| compound | case | theory | remark | result |
|---|---|---|---|---|
| substrate-free ZrO2 film 5 cation layers thick, cut parallel to the (111) plane of the cubic Fm-3m crystal | 2 H2O adsorbed on each surface per 45 Å² cell | PBEsol on r2SCAN+rVV10 geometries | not checked against measurements; the film left that phase as it relaxed, and what it became depends on the search; sensitive to the arrangement of H | size of the vacuum-level shift from one face to the other 0.00 eV |
| freestanding Hf0.5Zr0.5O2 membrane with (101) faces and 2 cation layers, derived from the tetragonal P42/nmc polymorph | hkl for a 3.6 × 3.6 × 5.2 Å cell, Hf/Zr planes alternating, 4 × (O → 2 F) per face per 45 Å² | LDA on r2SCAN+rVV10 geometries | not checked against measurements; the film left that phase as it relaxed, and what it became depends on the search | size of the vacuum-level shift from one face to the other 0.04 eV |
| freestanding (001)-oriented rutile GeO2 (P42/mnm) film 10 cation layers thick | 2×2 supercell, 4 H2O adsorbed on each surface per 78 Å² cell | r2SCAN+rVV10 | not checked against measurements; sensitive to the arrangement of H | size of the vacuum-level shift from one face to the other 0.00 eV; ΔIP vs. bare film (bulk VBM reference, mean of both surfaces) -0.75 eV |
| anatase TiO2 (100) (bulk I41/amd, free-standing slab, 8 cation layers) | 2×1 supercell, 4 NH3 adsorbed on each surface per 72 Å² cell | LDA on r2SCAN+rVV10 geometries | not checked against measurements; sensitive to the arrangement of H | size of the vacuum-level shift from one face to the other 0.00 eV |